Computed values

* MoI4(a) → MoI3(a) + I(a) on the Mo(110) surface with a preadsorbed boron density of 23.2 atoms/nm², cell cross-section 1.12 nm^2: rev-vdW-DF2 (remark: the saddle is mainly another motion than the bond's breaking) Mo-I distance in the transition state (breaking bond) 2.91 Å, magnitude of the transition state's imaginary frequency (rigid slab) 18 cm-1, net Bader charge on the adsorbate in the transition state 0.37 e, zero-point correction to the forward barrier 0.00 eV